N-decorated O vacancy near the interface of amorphous HfO2 on amorphous In3GaZn2O8, 0.5 Å into the amorphous In3GaZn2O8 from interface 1 by r2SCAN (remark: one site in one model; shallow levels aren't counted; includes a wider rearrangement of the stack) → most stable defect charge state with the Fermi energy at the amorphous In3GaZn2O8 valence-band edge 4 e, most stable charge state when EF lies at the CBM of a-In3GaZn2O8 -1 e